When electrons in the conduction band of CaTe$_{2}$F$_{10}$ (C2/c, no. 15) is calculated with r²SCAN with spin–orbit coupling, the peak relaxation-time-normalized power factor at 300 K is 8.3 ×10¹⁰ W/(m K² s), the peak relaxation-time-normalized power factor at 600 K is 11 ×10¹⁰ W/(m K² s) and the peak relaxation-time-normalized power factor at 900 K is 11 ×10¹⁰ W/(m K² s).